Calculated properties

compound & symmetry & system & method & remark & result \\
\hline
hexagonal lithium peroxide & P6$_3$/mmc & +2% (11$\bar{2}$0) biaxial strain & r2SCAN meta-GGA & - & strain energy 3.475 meV/atom; average in-plane stress (tensile positive) 3.342 GPa \\
L12 CrPt3 & Pm-3m & +0.75% biaxial strain in the (001) plane & PET-OMat-S (machine-learned potential) & - & strain energy 1.374 meV/atom; average in-plane stress (tensile positive) 1.917 GPa \\
Ca$_2$Cd$_3$Se$_4$Te & Cm & +0.75% uniaxial deformation along [100] & r2SCAN meta-GGA & - & strain energy 0.339 meV/atom; uniaxial stress (tension positive) 0.571 GPa \\
KMgPCl$_6$ & P312 & +2.4% (10$\bar{1}$0) biaxial strain & vdW-DF3-opt1 & - & strain energy 2.888 meV/atom; average in-plane stress (tensile positive) 0.722 GPa \\
Cu$_2$CdSiS$_2$Te$_2$ & C2 & uniaxially strained by +2% along [001], zero transverse strain & PET-OMat-S (machine-learned potential) & - & strain energy 2.305 meV/atom; uniaxial stress (tension positive) 1.543 GPa \\
Al3BN4 & P-43m & +0.5% biaxial strain in the (110) plane & r2SCAN meta-GGA & - & strain energy 0.780 meV/atom; average in-plane stress (tensile positive) 2.696 GPa \\
CsBrF$_6$ (cesium hexafluorobromate) & R$\bar{3}$m & +2.25% (11$\bar{2}$0) biaxial strain & r2SCAN meta-GGA & - & strain energy 1.244 meV/atom; average in-plane stress (tensile positive) 0.440 GPa \\
Ga2TeSe & P-6m2 & +1.2% uniaxial strain along [11-20] & r2SCAN+D3(BJ) & - & strain energy 0.987 meV/atom; uniaxial stress (tension positive) 0.960 GPa \\
CdZn$_3$Se$_3$Te & Cm & -1.5% uniaxial deformation along [001] & MACE-MPA-0 (machine-learned potential) & - & strain energy 0.919 meV/atom; uniaxial stress (tension positive) -0.717 GPa \\
LaAuGa$_6$ & P4/mmm & -1% (100) biaxial strain & PET-OMat-S (machine-learned potential) & - & strain energy 1.111 meV/atom; average in-plane stress (tensile positive) -0.897 GPa \\
Tl2Pb2S3 & C2/m & +2% biaxial strain in the (001) plane & vdW-DF-cx & - & strain energy 4.325 meV/atom; average in-plane stress (tensile positive) 1.230 GPa \\
Mg$_2$Zn$_2$S$_3$Se & P3m1 & +2% uniaxial deformation along [11$\bar{2}$0] & PET-OMat-S (machine-learned potential) & - & strain energy 1.754 meV/atom; uniaxial stress (tension positive) 1.224 GPa \\
GeSi2C3 & Cm & +2% biaxial strain in the (001) plane, other dimensions held & PET-OMat-S (machine-learned potential) & - & strain energy 12.79 meV/atom; average in-plane stress (tensile positive) 8.505 GPa \\
In$_3$AsS$_3$ & Cm & +1.5% uniaxial deformation along [001] & DFT (PBEsol) & - & strain energy 0.862 meV/atom; uniaxial stress (tension positive) 0.672 GPa \\
PtNi$_5$ & P$\bar{6}$m2 & +1.5% (0001) biaxial strain & MS-B86bl & doubtful & strain energy -10.02 meV/atom \\
Ba$_2$CaZn$_3$O$_3$S$_3$ & R3 & -1.5% (0001) biaxial strain & MS1 & - & strain energy 2.148 meV/atom; average in-plane stress (tensile positive) -1.913 GPa \\
BaZnO2 & Cmcm & +1% biaxial strain in the (010) plane & r2SCAN meta-GGA & - & strain energy 1.697 meV/atom; average in-plane stress (tensile positive) 1.721 GPa \\
wurtzite cadmium oxide & P6$_3$mc & (10$\bar{1}$0)-plane biaxial strain: +4.5%, cell clamped out of plane & r2SCAN+D4 & - & strain energy 39.50 meV/atom; average in-plane stress (tensile positive) 8.090 GPa \\
mohite (dicopper tin trisulfide) & - & +0.5% uniaxial deformation along [001] & DFT (PBEsol) & - & strain energy 0.121 meV/atom; uniaxial stress (tension positive) 0.397 GPa \\
SrCuTeF & P4/nmm & +2.4% uniaxial deformation along [100] & CHGNet 0.3.0 (machine-learned potential) & - & strain energy 1.533 meV/atom; uniaxial stress (tension positive) 0.967 GPa \\
3R-molybdenum disulphide & R3m & -1.5% uniaxial deformation along [11$\bar{2}$0] & rev-vdW-DF2 & - & strain energy 2.741 meV/atom; uniaxial stress (tension positive) -3.263 GPa \\
HRhS2 & Pmn21 & +2% biaxial strain in the (010) plane, other dimensions held & BEEF-vdW & - & strain energy 6.316 meV/atom; average in-plane stress (tensile positive) 2.939 GPa \\
Mg3ZnO4 & Pmmm & +2.4% biaxial strain in the (001) plane & rigid-ion Morse (force field) & - & strain energy 11.28 meV/atom; average in-plane stress (tensile positive) 7.746 GPa \\
TiPd7 & I4/mmm & +2.4% biaxial strain in the (100) plane & GFN1-xTB (tight binding) & - & strain energy 6.984 meV/atom; average in-plane stress (tensile positive) 2.893 GPa \\